Calculated properties

formula; symmetry; system; functional; remark; result; experiment
hydrogen-free silicon oxycarbide glass with 9 atomic percent carbon (simulated as Si42C10O64); -; reaction Si-C + HBr → Si-Br + H-C of one molecule with one Si-C bond, one 1.97-Å bond, selected as giving a low product energy, whose attacked Si carries 3 O and 1 C and whose leaving C carries 4 Si, set at 100°, 110° and 111° to the bond; PBE0-D3(BJ) on r2SCAN+rVV10 geometries; "not checked against measurements; the glass is a bond-switching model"; pre-reaction complex (PRC) formation energy from the free gas molecule and the empty glass host -0.48 eV; -
monoclinic Hf0.75Zr0.25O2, space group P21/c, doped with strontium (6.25% of cation sites) and containing 3.12% compensating oxygen vacancies; -; unstressed, disorder represented by a single Hf23Zr7Sr2O62 quasirandom cell; DFT (PBEsol); not checked against measurements; energy relative to the polar orthorhombic Pca2_1 phase -33.0 meV per formula unit; -
theta-aluminium oxide; -; (H_{i} + Hf_{Al}) complex, charge +1, spin 1/2, on the Al site with 6 O at a mean 1.93 Å, about Cs symmetry, nucleus: O with 2 Al at 1.77 to 1.82 Å and 1 Hf at 2.02 Å, 2.4 Å from the atom with the most spin, mean of 2 alike; HSE06 hybrid DFT; this charge is never the stable one; "smallest-magnitude principal value of the ¹⁷O hyperfine tensor -32.4 MHz; principal component of A(¹⁷O) with the second-largest magnitude -33.0 MHz; oxygen-17 hyperfine interaction tensor eigenvalue farthest from zero -62.1 MHz; core contribution to the ¹⁷O Fermi contact term 6.70 MHz"; -
non-crystalline Ga-Zn oxide of metal composition Ga:Zn = 5:1; -; "Ga atom (neighbours O at 1.85, 1.89, 1.91 and 1.93 Å; nearest metal Ga at 3.05 Å; 3.97 Å from the defect) at an O vacancy (charge +2; the missing O was bonded to 3 Ga; nearest metals Ga at 1.9 Å, Ga at 2.8 Å, Ga at 2.9 Å, Ga at 3.1 Å and Ga at 3.6 Å)"; LAK ΔSCF on r2SCAN geometries; "not checked against measurements; a learned potential made the glass; includes a lasting rearrangement of the glass; without the cell's charged background, about 0.2 eV higher per unit of positive charge"; Ga 2p chemical shift in binding energy, referenced to the average of all Ga sites in the defect-free film 0.69 eV; -
barium-doped Hf0.5Zr0.5O2, antipolar orthorhombic phase (Pbca), 3.12% of cation sites doped, 1.56% of oxygen sites vacant as compensation; -; lattice-matched to the polar phase's (111) plane under 0% biaxial strain, own minimum-energy orientation, cation disorder from a single Zr16Hf15BaO63 SQS; r2SCAN+rVV10; -; "mean atomic charge of Ba from Bader analysis 1.54 e; mean atomic charge of Hf from Bader analysis 2.73 e; mean atomic charge of Zr from Bader analysis 2.68 e; mean atomic charge of O from Bader analysis -1.35 e"; -
GaP (gallium monophosphide); -; Mn_{Ga}; DD-RSH-CAM; "may be too deep; less sure for a partly filled d or f shell; this method missed its lab check"; "(0/-) charge transition level above the VBM 0.38 eV; (0/-) charge transition level below the CBM 1.94 eV"; GaP (F-43m): defect level above the valence band = 388 meV (for Mn, acceptor), defect level above the valence band = 400 meV (for Mn, acceptor, Mn3+ (d4))
an extra Mn atom in amorphous HfO2; -; charge +1, mean over cells' lowest sites; r2SCAN meta-GGA; "this method missed its lab check; a learned potential made the glass; an electronic state is unsure; charge or spin leaves the guest in some cells"; shortest Mn–X distance (X = any atom) 2.00 Å; -
wurtzite ZnO; P63mc; In on Zn's site next to Li on Zn's site, in its lowest form at each charge; HSE06 hybrid DFT; not checked against measurements; "lowest eigenvalue of the elastic dipole tensor in charge state 0 (positive for lattice expansion) 1.7 eV; intermediate eigenvalue of the elastic dipole tensor in charge state 0 (positive for lattice expansion) 3.6 eV; P1 in the 0 charge state (elastic dipole principal values ordered P1 ≥ P2 ≥ P3, positive for dilatation of the crystal) 3.9 eV"; -
diamond(100)-(2×1), with one H on each dimer atom, after replacing 7.9 H per nm² by Cl; -; removal of one surface atom as CCl4(g), 1.01 nm² slab cell; rev-vdW-DF2//r2SCAN+rVV10; "not checked against measurements; an upper bound"; minimum removal energy over the sites sampled, any ligands coming from the surface 9.55 eV; -
initial complex formed between ScBr3 and CH3SH in the gas phase before protolytic cleavage to Sc(CH3S)Br2 and HBr; -; spin singlet; PW6B95-D3(BJ)//ωB97X-D3(BJ); not checked against measurements; relative enthalpy at 298 K (vs. separated reactants) -112.2 kJ mol⁻¹; -
the aqueous cleavage of the W-O bond of WO2(OH)-OWO2OH (a cluster model of WO3) by HF; -; 4 further explicit waters, etchant at 1 mol/L, a path on which the metal first binds the new group; r2SCAN-D4/SMD//B3LYP-D4; "this method missed its lab check; the change with temperature is unreliable; the metal has fewer neighbors than in many solids, so may react far more easily than its film; the metal may hold too few waters; ωB97M-V's barriers on metals are below measured ones; forms with a further bridge, which can be much lower, were left out"; decadic logarithm of the Eyring–Polanyi rate per bond in s⁻¹ at 80 °C with etchant at 1 mol dm⁻³ 4.9; -
bare Co(0001); -; "surface Co atom (bonded to 9 Co, and to I of the adsorbate; level with the adsorbate-free surface's top heavy atom; one of 10 alike) beside reacted SiI4 (split into Si (on Co) and 4 × I (on Co)), coverage 1.19 per nm²"; r2SCAN on r2SCAN+rVV10 geometries; other products may be lower; "Bader charge on Co in the ground state 0.05 e; q_Bader(Co) with the core hole (hole charge included) -0.07 e; ground-state local spin moment of Co 1.81 Bohr magnetons; spin moment on the cobalt atom in the core-hole final state 0.50 Bohr magnetons"; -
HfO2; Pca21; Zr on Hf's site next to a vacancy of O, charge +1, spin 1/2, on the O site with 3 Hf at a mean 2.10 Å, about C1 symmetry, nucleus: Zr with 6 O at 2.11 to 2.21 Å, part of the defect and with the most spin; HSE06 hybrid DFT; "the isotropic part is numerically unsure by about 3 MHz; the electron may be partly the host's own; the isotropic part lacks core polarization"; isotropic ⁹¹Zr HFCC -128 MHz; -
oxidative attack of peracetic acid on the Si–Ge bond of Si(OH)F2–GeH3 (a cluster mimicking SiGe) in aqueous medium; -; with 3 extra water molecules treated explicitly, 1 mol L⁻¹ etchant, oxidation via a multistep mechanism; LC-ωPBE-D3(BJ)/SMD//B3LYP-D4; "this method missed its lab check; the change with temperature is unreliable; ωB97M-V's barriers for Ge and SiGe are far above those from measured etch rates"; decadic logarithm of the Eyring–Polanyi rate per bond in s⁻¹ at 80 °C with etchant at 1 mol dm⁻³ -0.9; -
cubic yttrium(III) oxide; -; (v_{O} + F_{O}) complex, charge 0, spin 1/2, about C1 symmetry, nucleus: Y with 4 O at 2.22 to 2.35 Å and 1 F at 2.58 Å, with the most spin; PBEsol on HSE06 geometries; -; site spin magnetisation (Voronoi-cell integration) 0.273 electrons; -
GaN (gallium mononitride); -; Mo_{Ga}, charge +2, spin 1/2, about Cs symmetry, nucleus: Mo with 4 N at 1.90 to 1.93 Å, part of the defect and with the most spin; r2SCAN on HSE06 geometries; not checked against measurements; ⁹⁵Mo quadrupolar coupling constant CQ -5.67 MHz; -
Si2N2O; Cmc21; O on N's site, net spin 0 μB at charge -1 and 1 μB at charge -2, in a metastable form at charge -2; r2SCAN meta-GGA; "one charge is never the lowest (negative U); one charge would lose its carrier to a band; from an extrapolated curve; such values missed their lab check"; "relaxation energy in charge state -2, from the equilibrium geometry of charge state -1 1.19 eV; Huang–Rhys factor in charge state -2, starting from the geometry of charge state -1 34"; -
interfacial Fe in the Mo(110)/Ti-TiN(111) coincidence interface (Ti-terminated TiN); -; interfacial solute density of one atom per 0.98 nm², 14:13 surface cells in coincidence at 0.8°, TiN side strained by 0.2% and -2.7%; r2SCAN meta-GGA; "this method missed its lab check; an idealized interface, with no sites tried inside the TiN"; "effect of solute on work of separation, per solute atom, Rice-Wang (positive = cohesion-enhancing, negative = embrittling), Mo-side fracture surface carrying the solute -0.29 eV; change in the Griffith work of interfacial separation due to the solute (solute on the Mo fracture surface) -0.05 J/m²"; -
uncovered (111) face of copper; -; "O atom (in OH; bonded to H, and to 3 Cu of the surface) of the adsorbed product of the step H2O → OH* + H* (H2O dissociates at a bond to H), areal coverage of 1.14 per square nanometer"; PBEsol ΔSCF on r2SCAN+rVV10 geometries; the product may have lower forms; EB(O 1s) (EF = 0, calibrated to one experimental line) 531.32 eV; -
non-crystalline Ga-Zn oxide of metal composition Ga:Zn = 2:1; -; O atom (bonded to 2 Ga and 2 Zn at 1.92 to 2.09 Å), defect-free quenched configuration #5; LAK on r2SCAN geometries; "such values missed their lab check; a learned potential made the glass"; ¹⁷O NMR quadrupolar coupling parameter C_Q -2.46 MHz; -
tetragonal (P42/nmc) HfO2 with N on 3.12% and H on 3.12% of the anion sites; -; no applied stress or strain, modeled with a Hf32O60N2H2 cell; r2SCAN meta-GGA; "not checked against measurements; the tetragonal cell is distorted, and is tetragonal only on average"; direction-averaged optical permittivity 4.83; -
hexagonal lanthanum(III) oxide; No. 164; C_{La}, total spin moment of 1 μB in the +2 charge state and 0 μB in the +1 charge state; r2SCAN meta-GGA; "the same atoms are lower as another defect; such barriers missed their lab check, and real ones can be far lower"; classical barrier to electron trapping by the defect in charge state +2, from configuration-coordinate curves 1.08 eV; -
HfSiO4; I41/amd; La on Hf's site, charge +1, spin 1, about C1 symmetry; PBEsol on HSE06 geometries; the defect's images may have set the spin's place; "total hafnium spin population -0.03 electrons; total lanthanum spin population 0.01 electrons; total oxygen spin population 2.03 electrons; total silicon spin population -0.01 electrons"; -
IrSi; Pnma; P migration by the interstitial mechanism, at rest P takes a site of Si and pushes that atom out, in the slowest direction, along [001]; PBEsol + harmonic transition-state theory on rescaled r2SCAN geometries and vibrations; "not checked against measurements; the lowest interstitial has a host atom off its site, which may take a high barrier to reach; in the undisturbed crystal it would dissolve less, bind to vacancies more strongly and perhaps move faster; one saddle of the network is mostly a move of host atoms, with an assumed prefactor; one hop wasn't confirmed by a DFT saddle, so a barrier may be higher; most of the impurity would be trapped at vacancies, so a measured diffusivity would be lower"; "common logarithm of the diffusion constant in m² s⁻¹ at 100 °C -26.6; common logarithm of the diffusion constant in m² s⁻¹ at 400 °C -17.7; common logarithm of the diffusion constant in m² s⁻¹ at 800 °C -13.7; Arrhenius activation energy Ea of diffusion at 400 °C 1.46 eV; log₁₀[D₀/(m² s⁻¹)] at 400 °C -6.8"; -